Computed values

* PrNi2Sb2 [P4/nmm, no. 129]: r2SCAN meta-GGA ε2^inter(3 eV) 11, ε2^inter(5 eV) 8.6
* ScInO3 [R-3, no. 148]: r2SCAN meta-GGA Sc 3d orbital occupancy per atom 1.2, barycentre of the filled part of the Sc 3d band referenced to the valence band edge Ev -2.12 eV, In 5s orbital occupancy per atom 0.5, barycentre of the filled part of the In 5s band referenced to the valence band edge Ev -4.46 eV, In 5p orbital occupancy per atom 0.7, barycentre of the filled part of the In 5p band referenced to the valence band edge Ev -2.73 eV
* SrRh12Si6 [R-3m]: r2SCAN meta-GGA unscreened Drude plasma frequency ħω_p 3.19 eV, lowest-energy plasmon 19.32 eV, solar absorptance αs (opaque) 44 %, VLT (10 nm film) 27 %, width of the energy range where the principal components of Re ε differ in sign 0.00 eV, interband ε2 averaged over 800–2500 nm 36
* Ir2CrGe [I4/mmm, no. 139]: r2SCAN meta-GGA abs(m_spin) on Cr (SOC) 2.66 μ_B
* Ba2Pd2Au [C2/m, no. 12]: r2SCAN meta-GGA shortest Pd–Pd bond length 2.64 angstrom, dNN(Pd–Au) 2.71 angstrom, dNN(Ba–Pd) 3.27 angstrom, dNN(Ba–Au) 3.36 angstrom
* Y2IrGa [P21/m]: r2SCAN meta-GGA elastic constant C46 3.8 GPa
* CaPd2Al9 [I41/amd, no. 141]: r2SCAN meta-GGA mean Ca Bader volume 14.6 Å^3, mean Pd Bader volume 29.4 Å^3, mean Al Bader volume 14.6 Å^3
* CrMnAlB2 [Amm2, no. 38]: r2SCAN meta-GGA mean Cr Bader volume 10.7 Å^3, mean Mn Bader volume 11.1 Å^3, mean Al Bader volume 7.0 Å^3, mean B Bader volume 9.1 Å^3
* SrCaCuO2Br2 [I4mm]: r2SCAN+rVV10 shifted to the HSE06 gap refractive index perpendicular to the c axis at 589 nm 2.19, real part of the refractive index for E ∥ c at 589 nm 1.87
* Sr3PaPu2N6 [C2/m, no. 12]: r2SCAN meta-GGA magnetic moment at the Pa site 0.07 μ_B, magnetic moment at the Pu site 4.03 μ_B
* MnPt6Sn [P4/mmm]: r2SCAN meta-GGA wavelength of the dip in R(λ) 520 nm, reflectivity at the dip wavelength 59 %
* BaRu2Ga3 [Cmcm, no. 63]: r2SCAN meta-GGA (remark: metallic, and in good metals electrons carry most of the heat) bulk/shear modulus ratio 2.96, vl 4.28 km s⁻¹, transverse acoustic velocity 2.06 km s⁻¹, mean sound velocity vm 2.32 km s⁻¹, Debye temperature TD 256 K, minimal lattice thermal conductivity (k_min) 0.64 W/m·K